Simulation summary

CuZr$_2$O$_5$ (P-1) / r2SCAN+U+rVV10 / shear modulus: 57 GPa / Young's modulus: 152 GPa
La$_3$Si$_2$ (P4/mbm) / r2SCAN / shear modulus: 31 GPa / Young's modulus: 80 GPa
Fe$_3$Co (P4/mmm) / r2SCAN / shear modulus: 101 GPa / Young's modulus: 258 GPa
gadolinium orthoniobate (I4$_1$/amd) / r2SCAN / shear modulus: 44 GPa / Young's modulus: 118 GPa
digallium trisulfide (I4cm) / r2SCAN / shear modulus: 18 GPa / Young's modulus: 44 GPa
CdGa32Al3N36 (P3m1) / r2SCAN / shear modulus: 107 GPa / Young's modulus: 272 GPa
Sc5GeTa18S36 (P312) / r2SCAN+rVV10 / shear modulus: 67 GPa / Young's modulus: 163 GPa
Sc6Sb5Se (C2/m) / r2SCAN+rVV10 / shear modulus: 45 GPa / Young's modulus: 113 GPa